Tl2Ba2CaCu2O8 [I4/mmm]
functional: r²SCAN
B/G ratio: 1.89
longitudinal speed of sound: 4.67 km s⁻¹
transverse wave speed cT: 2.60 km s⁻¹
mean acoustic wave velocity: 2.90 km s⁻¹
Debye temperature θD: 351 K
theoretical minimum κL: 0.91 W/m-K
lab value: Debye temperature 254 K

EuCrTeO6 [P-31c]
functional: r²SCAN
absolute value of the spin moment μS at the Eu site (SOC included): 6.11 μ_B
absolute value of the spin moment μS at the Cr site (SOC included): 2.25 μ_B
total spin moment (SOC included): 8.97 μB per formula unit